Calculated properties

Formula & Space group & Functional & Result \\
\hline
CsCo2As2 & I4/mmm, No. 139 & r2SCAN & theoretical band gap E_g 0.00 eV \\
HfPd2Al5 & I4/mmm, No. 139 & r2SCAN & resistivity × MFP, worst axis 40.0 ×10⁻¹⁶ Ω m² \\
Na2USnSe4 & P2/m, No. 10 & HSE06 & theoretical direct gap E_g^dir 1.53 eV \\
Sc2Cu2Al & P4/mbm, No. 127 & r2SCAN & real part of the relative permittivity at 633 nm -2.4; absorptive part ε_2 of the complex permittivity for 633 nm light 16 \\